Computed values

Compound  Symmetry  Method  Remark  Result
SrGa5  P6/mmm  MACE-MPA-0 (machine-learned potential)  -  elastic constant C44 4.91 GPa; polycrystalline Poisson's ratio ν (Hill average) 0.378; longitudinal sound speed in the polycrystalline material 3.077 km s⁻¹; aggregate shear-wave velocity V_S 1.362 km s⁻¹; θ_D from elastic constants 163.7 K
TiTa2V3N6  P3m1  PET-OMat-S (machine-learned potential)  -  elastic constant C44 190.6 GPa; polycrystalline Poisson's ratio ν (Hill average) 0.216; longitudinal sound speed in the polycrystalline material 8.160 km s⁻¹; aggregate shear-wave velocity V_S 4.912 km s⁻¹; θ_D from elastic constants 760.4 K
MgHfAs2  R-3m  SevenNet-l3i5 (machine-learned potential)  -  elastic constant C44 28.58 GPa; polycrystalline Poisson's ratio ν (Hill average) 0.312; longitudinal sound speed in the polycrystalline material 4.141 km s⁻¹; aggregate shear-wave velocity V_S 2.165 km s⁻¹; θ_D from elastic constants 263.1 K
Sc2Fe3Ir  R-3m  HSE06  doubtful  elastic constant C44 92.12 GPa; polycrystalline Poisson's ratio ν (Hill average) 0.252; longitudinal sound speed in the polycrystalline material 5.492 km s⁻¹; aggregate shear-wave velocity V_S 3.162 km s⁻¹; θ_D from elastic constants 416.5 K
Sc3CoAl3Ge2  P-62m  SevenNet-l3i5 (machine-learned potential)  -  elastic constant C44 53.24 GPa; polycrystalline Poisson's ratio ν (Hill average) 0.309; longitudinal sound speed in the polycrystalline material 6.019 km s⁻¹; aggregate shear-wave velocity V_S 3.162 km s⁻¹; θ_D from elastic constants 409.1 K
Sc3SbSe2Te4  R3m  SevenNet-l3i5+D3(BJ) (machine-learned potential)  -  elastic constant C44 18.60 GPa; polycrystalline Poisson's ratio ν (Hill average) 0.292
Cs2SnH6  P-3m1  MACE-MPA-0 (machine-learned potential)  -  elastic constant C44 4.24 GPa; polycrystalline Poisson's ratio ν (Hill average) 0.328; longitudinal sound speed in the polycrystalline material 2.451 km s⁻¹; aggregate shear-wave velocity V_S 1.239 km s⁻¹; θ_D from elastic constants 153.2 K
AlPSiS  P3m1  PET-MAD-S 1.6+D3(BJ) (machine-learned potential)  -  elastic constant C44 9.08 GPa; polycrystalline Poisson's ratio ν (Hill average) 0.244